Q: What does PBEsol+D3 give for AgGaHgS2Se2Zn (space group Cm, No. 8) (remark: doubtful: it includes the strain energy of another functional's geometry)?
A: The energy of mixing from AgHg2GaS2Se2 and AgZn2GaS2Se2 in the Cm structure is 6.262 meV/atom.